DFT results

crystal  symmetry  system  method  remark  result  measured
WNbVC3  I4mm  +0.5% [100] uniaxial strain  PET-MAD-S 1.6 (machine-learned potential)  -  frequency of the lowest Γ-point optical mode (negative values denote imaginary frequencies) 59.81 cm^-1  -
Mo2N  R-3m  at 2 GPa  HSE06  -  frequency of the lowest Γ-point optical mode (negative values denote imaginary frequencies) 134.7 cm^-1  -
InSeI  C2/m  -  LDA  doubtful: it relaxed to a cell whose proportions differ from the given one's by over 8%  frequency of the lowest Γ-point optical mode (negative values denote imaginary frequencies) 24.13 cm^-1  -
Ga2SbBi  I-42d  on the lattice of Al2SbBi  r2SCAN  -  frequency of the lowest Γ-point optical mode (negative values denote imaginary frequencies) 45.14 cm^-1  -
BaHfV2O8  P-3m1  -  PBEsol  -  frequency of the lowest Γ-point optical mode (negative values denote imaginary frequencies) -25.60 cm^-1  -
CaPdAu4  F-43m  -  HSE06  -  frequency of the lowest Γ-point optical mode (negative values denote imaginary frequencies) 38.20 cm^-1  -
Hf2Se  P63/mmc  -  BEEF-vdW  -  frequency of the lowest Γ-point optical mode (negative values denote imaginary frequencies) 70.76 cm^-1  -
Sn5C3Ge2  I-4m2  -  PET-OMat-S (machine-learned potential)  -  frequency of the lowest Γ-point optical mode (negative values denote imaginary frequencies) 44.69 cm^-1  -
HfY2O3  I4/mmm  -  PBEsol  -  frequency of the lowest Γ-point optical mode (negative values denote imaginary frequencies) 93.28 cm^-1  -
Ti3Mg5  Pmmm  -  MACE-MPA-0 (machine-learned potential)  -  frequency of the lowest Γ-point optical mode (negative values denote imaginary frequencies) 129.9 cm^-1  -
C2INO  P-1  at 4 GPa  HSE06+D3  -  frequency of the lowest Γ-point optical mode (negative values denote imaginary frequencies) 45.60 cm^-1  -
HfO2  Pca21  -  PBEsol  -  frequency of the lowest Γ-point optical mode (negative values denote imaginary frequencies) 120.0 cm^-1; directionally averaged lattice thermal conductivity κL at room temperature 11.69 W/m-K; isotopically pure lattice thermal conductivity κ_pure at room temperature, averaged over x, y and z 11.73 W/m-K  HfO2 (phase not stated): thermal conductivity 1.73 W/(m K) (ceramic, density 9.0 g/cm3)
AgCs5Cl4  I4/mmm  -1.6% [001] uniaxial strain  PBEsol  -  frequency of the lowest Γ-point optical mode (negative values denote imaginary frequencies) 14.40 cm^-1  -
NiTeSe4  P-1  keeping the PtTeSe4 lattice  r2SCAN+rVV10  -  frequency of the lowest Γ-point optical mode (negative values denote imaginary frequencies) 64.82 cm^-1  -
Mg2BaN2  P-3m1  -  PBEsol  -  frequency of the lowest Γ-point optical mode (negative values denote imaginary frequencies) 79.91 cm^-1  -
NiPt2Co  P4/mmm  -  r2SCAN  -  frequency of the lowest Γ-point optical mode (negative values denote imaginary frequencies) 104.2 cm^-1  -